Computed values

With r²SCAN+rVV10, we obtain for the (111) surface of CsCuMgTe3 in Cmcm (remark: perhaps lowered by a distortion) a surface energy of 0.25 J/m².
With DFT-r2SCAN, we obtain for GaAlO3 in #155 a mass that the first step takes up from ice of 6.2 %.
Calculations on LiAl3GeSb2 in #156 (carriers: holes) with a thermal average over PBEsol's bands (fitted to HSE06's, with spin-orbit coupling) yield a holes' conductivity mass on HSE06's bands of 0.342 mₑ.
Calculations on Ca9Pd in Cmcm with DFT-r2SCAN yield a contrast of the reflectance between polarisations at 633 nm of 5 points, a mean ε2 of the transitions between bands from 800 to 2500 nm of 23.7, a mean absorption of a small sphere in water from 700 to 1350 nm of 5.5 μm² per μm³ and a mean absorption of a small sphere in water from 400 to 700 nm of 74.1 μm² per μm³.